DFT results

With r2SCAN, we obtain for Al impurity at the Σ5 (210)[001] symmetric tilt grain boundary in face-centered cubic Rh (on a Rh site at a distance of 1.1 Å from the grain boundary plane, 1 solute atom per 0.81 nm² of boundary) (remark: this method missed its lab check) a segregation energy from a substitutional site in bulk Rh (negative if bound) of -0.27 eV.